## orthorhombic GeO₄V (Cmmm)
r²SCAN+U results
max. atomic moment: 0.79 Bohr magnetons
magnetization: 0.00 T
min(E_non-FM) − EFM: -12 meV per magnetic atom

## cubic Cd₁₅MnO₁₆ (Im3̄m)
hybrid DFT (HSE06) results
remark: the magnetic order is undecided
max. atomic moment: 4.35 Bohr magnetons
magnetization: 0.14 T

## Ti5Co6Cu (Immm)
DFT (r2SCAN) results
max. atomic moment: 1.18 Bohr magnetons
magnetization: 0.24 T
unsigned degree of spin polarisation at EF: 80 %
min(E_non-FM) − EFM: 28 meV per magnetic atom

## Y2FeCrO6 (P21/c)
r²SCAN+U results
max. atomic moment: 3.97 Bohr magnetons
magnetization: 0.21 T
min(E_non-FM) − EFM: -42 meV per magnetic atom

## orthorhombic Gd₂Pt (Pnma)
DFT (r2SCAN) results
remark: the magnetic order is undecided
max. atomic moment: 7.18 Bohr magnetons
magnetization: 2.30 T
unsigned degree of spin polarisation at EF: 15 %
min(E_non-FM) − EFM: 3 meV per magnetic atom

## tetragonal GaIrO₄ (I4₁md)
DFT (r2SCAN) results
max. atomic moment: 0.52 Bohr magnetons
magnetization: 0.00 T
unsigned degree of spin polarisation at EF: 0.00 %
min(E_non-FM) − EFM: -19 meV per magnetic atom

## orthorhombic LaN₃Ta (Imma)
DFT (r2SCAN) results
max. atomic moment: 0.33 Bohr magnetons
magnetization: 0.17 T
unsigned degree of spin polarisation at EF: 84 %
min(E_non-FM) − EFM: 12 meV per magnetic atom

## tetragonal Ce₄Ga₁₆Ni₃ (P4/mmm)
DFT (r2SCAN) results
max. atomic moment: 0.80 Bohr magnetons
magnetization: 0.00 T
unsigned degree of spin polarisation at EF: 0.00 %
min(E_non-FM) − EFM: -16 meV per magnetic atom

## monoclinic Ag₈Cd₄CoS₄Se₁₂Sn₃ (Cm)
r²SCAN+rVV10 results
max. atomic moment: 1.89 Bohr magnetons
magnetization: 0.01 T

## monoclinic Br₄GeMn (C2/m)
r²SCAN+U+rVV10 results
max. atomic moment: 4.57 Bohr magnetons
magnetization: 0.00 T
min(E_non-FM) − EFM: -1 meV per magnetic atom

## triclinic Ba₃Mg₈NaO₃₂P₈ (P1̄)
r²SCAN0 results
remark: the magnetic order is undecided
max. atomic moment: 0.22 Bohr magnetons
magnetization: 0.01 T

## rhombohedral Ba₂MnO₆Ti (R3̄m)
DFT (r2SCAN) results
max. atomic moment: 2.51 Bohr magnetons
magnetization: 0.00 T
min(E_non-FM) − EFM: -11 meV per magnetic atom

## orthorhombic BeS₂Y₄ (Cmcm)
DFT (r2SCAN) results
remark: the magnetic order is undecided
max. atomic moment: 0.06 Bohr magnetons
magnetization: 0.05 T
unsigned degree of spin polarisation at EF: 1 %

## monoclinic Co₂Ni₅ (C2/c)
DFT (r2SCAN) results
max. atomic moment: 2.03 Bohr magnetons
magnetization: 1.17 T
unsigned degree of spin polarisation at EF: 74 %
min(E_non-FM) − EFM: 51 meV per magnetic atom

## orthorhombic Hf₂N₄U (Cmcm)
DFT (r2SCAN) results
max. atomic moment: 1.36 Bohr magnetons
magnetization: 0.00 T
min(E_non-FM) − EFM: -28 meV per magnetic atom

## orthorhombic La₃O₆Ti (Cmc2₁)
hybrid DFT (HSE06) results
max. atomic moment: 0.63 Bohr magnetons
magnetization: 0.07 T

## double perovskite Ca₂InO₆Os
DFT (r2SCAN) results
max. atomic moment: 1.38 Bohr magnetons
magnetization: 0.00 T
min(E_non-FM) − EFM: -16 meV per magnetic atom

## triclinic Ni₉O₁₀ (P1̄)
r²SCAN+U+rVV10 results
max. atomic moment: 1.66 Bohr magnetons
magnetization: 0.00 T
min(E_non-FM) − EFM: -68 meV per magnetic atom

## tetragonal InO₄Ru (I4₁md)
DFT (r2SCAN) results
max. atomic moment: 1.39 Bohr magnetons
magnetization: 0.00 T
min(E_non-FM) − EFM: -114 meV per magnetic atom

## La4Co2Sn5 (C2/m)
DFT (r2SCAN) results
max. atomic moment: 1.67 Bohr magnetons
magnetization: 0.00 T
unsigned degree of spin polarisation at EF: 0.00 %
min(E_non-FM) − EFM: -12 meV per magnetic atom

## hexagonal SiTi₂ (P6₃/mmc)
DFT (r2SCAN) results
remark: the magnetic order is undecided
max. atomic moment: 0.27 Bohr magnetons
magnetization: 0.00 T
unsigned degree of spin polarisation at EF: 0.00 %
min(E_non-FM) − EFM: -2 meV per magnetic atom

## cubic O₇Sc₂V₂ (Fd3̄m)
r²SCAN+U results
max. atomic moment: 0.82 Bohr magnetons
magnetization: 0.20 T
min(E_non-FM) − EFM: 5.1 meV per magnetic atom

## hexagonal CoNbRu (P6₃/mmc)
DFT (r2SCAN) results
max. atomic moment: 0.65 Bohr magnetons
magnetization: 0.00 T
unsigned degree of spin polarisation at EF: 0.00 %
min(E_non-FM) − EFM: -7 meV per magnetic atom

## hexagonal HfMnNi₆ (P6₃/mmc)
DFT (r2SCAN) results
max. atomic moment: 3.68 Bohr magnetons
magnetization: 0.66 T
unsigned degree of spin polarisation at EF: 9 %
min(E_non-FM) − EFM: 146 meV per magnetic atom